According to DFT (r2SCAN), an O atom (bonded to 2 In, 1 Ga and 1 Zn; 3.42 Å from the defect) at an O vacancy (charge +2; the missing O was bonded to 1 In, 1 Ga and 1 Zn; nearest metals Zn at 1.7 Å, In at 2.3 Å, Ga at 2.3 Å, Ga at 3.3 Å and Zn at 3.5 Å) in low-density non-crystalline InGaZnO4 (mass density 4.75 g/cm³) (remark: such values missed their lab check; a learned potential made the glass) has a quadrupole coupling C_Q of ¹⁷O of 3.08 MHz and a field-gradient asymmetry η of 0.46.